Crystal; Space group; System; Method; Lowest optical phonon frequency at Γ (imaginary shown as negative) [cm⁻¹]
Ti₂Sn; No. 194; -1.5% (0001) biaxial strain; PET-OMat-S (machine-learned potential); 18.84
TiFe₂Co₂Au; No. 44; +1% (001) biaxial strain; CHGNet 0.3.0 (machine-learned potential); -73.40
AlP; No. 136; same cell size and shape as AlAs; LDA; 75.90
CoNiW₂P₄; No. 164; -; SevenNet-0 (machine-learned potential); 65.13